Calculated properties

Compound & Symmetry & Case & Method & Remark & Result \\
\hline
Y$_{3}$VO$_{6}$ & R$\bar{3}$ & - & r²SCAN+U & - & magnetization M 0.20 μB per atom \\
stannite Cu$_{2}$HgSiTe$_{4}$ & - & missing Hg atom, in the growth that favours it most & r²SCAN+rVV10 with HSE06 band edges & - & defect formation energy of the 0 charge state for E$_{F}$ at the valence band edge 1.36 eV; defect formation energy of the -1 charge state for E$_{F}$ at the valence band edge 1.38 eV; defect formation energy of the -2 charge state for E$_{F}$ at the valence band edge 1.48 eV \\
Mg2Si2As3P & C2 & O on P's site, in the growth that favours it most & r²SCAN with HSE06 band edges & - & midgap formation energy 2.21 eV \\
chalcopyrite In$_{0.5}$Ga$_{0.5}$P & - & substitutional Si on the Ga site, in the growth that favours it most & r²SCAN with HSE06 band edges & - & midgap formation energy 0.07 eV \\
Zr$_{2}$Ga & I4/mcm & (110) surface, outermost layer Zr, subsurface 2 Ga and, on the other side, outermost layer 2 Zr, subsurface Zr & DFT-r2SCAN & - & γ$_{avg}$ 2.00 J m-2; half the trace of the mean surface stress tensor (tensile positive) 1.5 N/m \\
Ca$_{2}$Ge$_{3}$O$_{8}$ & C2/m & Ge antisite on the Ca site & r²SCAN with HSE06 band edges & further charges may be stable & (+/2+) CTL above the VBM 2.36 eV; (+/2+) CTL below the CBM 2.70 eV; (0/+) CTL above the VBM 2.54 eV; (0/+) CTL below the CBM 2.52 eV \\
m-hafnium(IV) oxide & - & substitutional Sn on the Hf site neighboring substitutional Ta on the Hf site & PBE0 & - & association energy (Sn$_{Hf}^{0}$ + Ta$_{Hf}^{+}$ ⇌ (Sn$_{Hf}$–Ta$_{Hf}$)$^{+}$, energy cost of separating the pair) 0.10 eV; association energy (Sn$_{Hf}^{2-}$ + Ta$_{Hf}^{+}$ ⇌ (Sn$_{Hf}$–Ta$_{Hf}$)$^{-}$, energy cost of separating the pair) 0.60 eV \\
A15 Zr3Au & Pm-3n & (110) surface, ending in half a plane of Au over Zr & DFT-r2SCAN & - & surface energy per unit area 1.98 J m-2 \\